r²SCAN+rVV10 gives Na2PtS3 in C2/m a volume per atom of 18.9 A^3/atom. hybrid DFT (HSE06) gives Ba₂O₆SeSr in #225 a BTE-calculated κ_latt in the direction of easiest heat flow at room temperature (DFT-HSE06) of 2.58 W/(m K). DFT (r2SCAN) predicts that HfSiV in #129 has a volume per atom of 15.8 A^3/atom. hybrid DFT (HSE06) gives ilmenite-type O₃TiZn (temperature: 300) a κ_L along c at room temperature (HSE06, phonon BTE) of 4.76 W/(m K). vdW-DF3-opt2 gives Sc3Te4 in R3m an E_f of -1.20 eV/atom. hybrid DFT (HSE06) gives CdMg₂O₃ in #71 a calculated direct gap E_g^dir of 4.20 eV and a volumetric mass density of 5.42 g/cm3. Boltzmann equation in r²SCAN, with Na's mass set to 6.9 predicts that O3-NaO₂Sc (temperature: 300, grain: 20, mass of: Na, mass: 6.9) has an average lattice thermal conductivity at room temperature for a grain size of 20 nm (BTE, r2SCAN, atomic mass of one element modified) of 8.90 W/(m K). Meep, on r²SCAN with the gap of HSE06 gives alpha-Ge an extinction ratio of the wire-grid polariser at a wavelength of 193 nm of 18.0 dB and a pass-axis transmittance of the wire grid at 193 nm of 40 %.